{"compound": "InB₅N₆", "space_group": "Cm", "method": "PET-MAD-S 1.6 (machine-learned potential)", "remark": "doubtful: it includes the strain energy of another functional's geometry", "ΔEf [eV per atom]": -0.94}
{"compound": "HfFeLa₂S₆", "space_group": "Fm3̄m", "method": "PW91", "remark": "doubtful: it includes the strain energy of another functional's geometry", "ΔEf [eV per atom]": -1.43}
{"compound": "ZnCdMg₂O₄", "space_group": "P4/mmm", "method": "r2SCAN+rVV10", "ΔEf [eV per atom]": -2.11}
{"compound": "Eu4OBr6", "space_group": "P63mc", "method": "PBE+U", "ΔEf [eV per atom]": -2.61}